When Si–N bond cleavage in SiF3-N(CH3)2 (a cluster model of SiCN) by HF2⁻ in aqueous solution (microsolvated by 3 extra waters, 1 mol/L etchant, associative route) is calculated with B3LYP-D4/C-PCM (remark: this method missed its lab check; ωB97M-V's Si-N barriers are far below those from measured etch rates), the ΔG(lower → upper point) at T = 25 °C using the barrier-determining pair from ωB97M-V is 65.6 kJ mol⁻¹.
When an O atom (bonded to 1 In, 1 Ga and 1 Zn; 1.68 Å from the defect) at interstitial H (charge +1; as a hydroxyl; nearest metals Zn at 2.4 Å, Ga at 2.4 Å, In at 2.4 Å, In at 2.5 Å and Zn at 2.6 Å) in amorphous In-Ga-Zn oxide (In:Ga:Zn = 5:1:3) is calculated with LAK on r2SCAN geometries (remark: such values missed their lab check; a learned potential made the glass), the ¹⁷O quadrupolar coupling constant C_Q is 2.89 MHz.
We ran r2SCAN on a Ga atom (bonded to 4 O; 3.07 Å from the defect) at an O vacancy (charge 0; the missing O was bonded to 1 In, 1 Ga and 1 Zn; nearest metals Ga at 1.7 Å, Zn at 1.7 Å, In at 2.9 Å, Ga at 3.1 Å and Ga at 3.2 Å) in amorphous oxide with a metal composition of In:Ga:Zn = 1:2:1 (remark: such values missed their lab check; a learned potential made the glass; includes a lasting rearrangement of the glass; the sign means little, as η is near 1) and found that its C_Q(⁷¹Ga) is 13.0 MHz and its electric field gradient asymmetry parameter is 0.97.
We ran r2SCAN-D4//ωB97X-D3(BJ) on the initial complex formed between MoI4 and H2O2 in the gas phase before protolytic cleavage to Mo(OOH)I3 and HI (spin triplet) (remark: not checked against measurements) and found that its ΔH(298 K) relative to separated reactants is -43.4 kJ mol⁻¹.
When tellurium replacing oxygen (TeO) in O1 Zn1 (net spin moment: 0 μB for charge +4, 1 μB for charge +3, metastable defect configuration for charge +3) is calculated with HSE06 (remark: the same atoms are lower as another defect; a lower electronic state was found; one charge is never the lowest (negative U); an unsure charge correction; one vibration describes it poorly; such barriers missed their lab check, and real ones can be far lower), the electron capture barrier from Marcus theory (initial charge state +4) is 0.05 eV, the classical hole-capture energy barrier from the crossing of the configuration-coordinate curves, initial charge +3 is 0.45 eV and the Marcus activation energy for hole capture by the defect in charge state +3 is 0.18 eV.
When a Si dangling bond (backed by two O and one Si) with added OH near the interface of SiO2 on Si(001) (model 2) (0.9 Å deep in a-SiO2, measured from interface 1) is calculated with r2SCAN (remark: one site in one model; shallow levels aren't counted; a lower structure may be missing), the stable defect charge state q from VBM to CBM of Si is 0.00 e.
When a platinum interstitial defect (Pt_i) in α-Al2O3 (charge -1, spin 1/2, about C1 symmetry, nucleus: Al with 5 O at 1.79 to 2.07 Å, 2.31 Å from the atom with the most spin) is calculated with DD-PBE0 on HSE06 geometries (remark: this charge is never the stable one; the isotropic part lacks core polarization), the a_iso(²⁷Al) is 118 MHz and the axial part b of the aluminum-27 hyperfine interaction (A∥ = A_iso + 2b) is 6.37 MHz.
When a freestanding ZrO2 membrane with (-111) faces and 6 cation layers, derived from the monoclinic P21/c polymorph (both faces carrying 2 H2O each, Y-doped (2 Y for Zr, 1 V_O) per 44 Å² cell, dopants just beneath the outermost cation layer) is calculated with r2SCAN+rVV10 (remark: not checked against measurements; sensitive to the arrangement of H), the Δ(E_vac,near − E_vac,far) on doping (faces near to and far from the dopants) is -0.39 eV.